DFT results

Measurements on MoN (hexagonal, ordered, P63mc) at ambient pressure find a band gap of 0 eV (a metal, no gap). With HSE06, we obtain for MoN [P63/mmc] (at 1.5 GPa) a calculated Eg of 0.0 eV.

With OFR2, we obtain for tetragonal CuGa₃As₂Se₂ [P4̄m2] (at a pressure of 1.5 GPa) a calculated Eg of 0.2 eV.

Calculations on trigonal Sn₂SiGe₃ [P3m1] with WC yield a calculated Eg of 0.0 eV.

Calculations on trigonal Pt₃CuAl₂ [P3m1] (+1.2% biaxial strain parallel to (0001)) with PBEsol yield a calculated Eg of 0.0 eV.